First-principles data

Cd2Zn2Se3Te [C2] | vdW-DF | E_form: -0.64 eV per atom
Ti3SnO8 [Immm] | PBEsol | E_form: -2.74 eV per atom